Simulation summary

| crystal | system | functional | remark | result |
|---|---|---|---|---|
| GaSe-prototype AlSe (one layer) over a polar α-In2Se3-prototype Ga2Se3 monolayer | 1×1/1×1, polar layer adapted to the lattice by strain, P toward GaSe-type AlSe, stacked on the fourfold-metal face | HSE06 on r2SCAN+rVV10 geometries | not checked against measurements | top of the valence band at 0.28 of the distance from Γ to M referred to the vacuum level above -5.182 eV; layer-projected weight of the valence band maximum (VBM) on layer 1 from the bottom 100 %; layer-projected weight of the valence band maximum (VBM) on layer 2 from the bottom 0.00 %; conduction band minimum at M relative to the top vacuum level -3.731 eV; CBM weight on layer 1 from the bottom 17 %; CBM weight on layer 2 from the bottom 83 % |
| CuLaP2Se6 monolayer with the CuInP2S6 prototype structure | upward-pointing dipole, relaxed from a polar starting structure | r2SCAN+rVV10 | not checked against measurements; another form is lower than the polar one | E_VBM(Γ) − E_vac (top side) -5.879 eV; conduction band minimum at K relative to the top vacuum level -4.098 eV |
| a bilayer of MoSSe (Se-Mo-S from the bottom) on MoSSe (S-Mo-Se from the bottom) in AbA BcB stacking | under a vertical pressure of 2 GPa, sites lettered from the bottom, anions in capitals | LDA | not checked against measurements | valence band edge referenced to the upper vacuum level -5.958 eV; energy of the conduction band bottom with the top-side vacuum level set to zero -4.824 eV |
| Al2Te3 (monolayer, structure type α-In2Se3) | relaxed from a polar starting structure with the fourfold-coordinated metal at the bottom and the sixfold-coordinated one on top | HSE06 on r2SCAN+rVV10 geometries | not checked against measurements | top of the valence band at 0.26 of the distance from Γ to M referred to the vacuum level above -6.036 eV; conduction band minimum at M relative to the top vacuum level -4.567 eV |
| bilayer GaSe (parallel, AbbA BccB stacking) | 2 GPa pressure applied perpendicular to the layers, first letter is the lowest site, anion sites in capitals | HSE06 on r2SCAN+rVV10 geometries | not checked against measurements | valence band edge vs. the vacuum level above the top surface (at 0.14 of the way along Γ→K) -5.829 eV; layer-projected weight of the valence band maximum (VBM) on layer 1 from the bottom 49 %; layer-projected weight of the valence band maximum (VBM) on layer 2 from the bottom 51 %; conduction band minimum at Γ relative to the top vacuum level -3.526 eV; CBM weight on layer 1 from the bottom 50 %; CBM weight on layer 2 from the bottom 50 % |
| a bilayer of GaSe-type GaInS2 (S-Ga-In-S from the bottom) on SnSe2 in AbC BccB stacking | sites lettered from the bottom, anions in capitals, strained to a common lattice | HSE06 on r2SCAN+rVV10 geometries | not checked against measurements | top of the valence band at 0.22 of the distance from Γ to M referred to the vacuum level above -6.745 eV; layer-projected weight of the valence band maximum (VBM) on layer 1 from the bottom 100 %; layer-projected weight of the valence band maximum (VBM) on layer 2 from the bottom 0.00 %; conduction band minimum at M relative to the top vacuum level -5.356 eV; CBM weight on layer 1 from the bottom 98 %; CBM weight on layer 2 from the bottom 2 % |
| a bilayer of WSSe (Se-W-S from the bottom) on WSSe (S-W-Se from the bottom) in AbA BcB stacking | under a vertical pressure of 8 GPa, sites lettered from the bottom, anions in capitals | optB86b-vdW | not checked against measurements | valence band edge referenced to the upper vacuum level -5.577 eV; energy of the conduction band bottom with the top-side vacuum level set to zero -4.445 eV |
| bilayer of MoSiGeN4 (N-Si-N-Mo-N-Ge-N from the bottom) on WSi2N4 in AbBcBbA CaAbAaC stacking | stacking order: bottom → top, anions: uppercase, in-plane lattices: strained to match | rev-vdW-DF2 with spin-orbit coupling | not checked against measurements | E_VBM(Γ) − E_vac (top side) -5.987 eV; layer-projected weight of the valence band maximum (VBM) on layer 1 from the bottom 72 %; layer-projected weight of the valence band maximum (VBM) on layer 2 from the bottom 28 %; conduction band minimum at K relative to the top vacuum level -4.525 eV; CBM weight on layer 1 from the bottom 0.00 %; CBM weight on layer 2 from the bottom 100 % |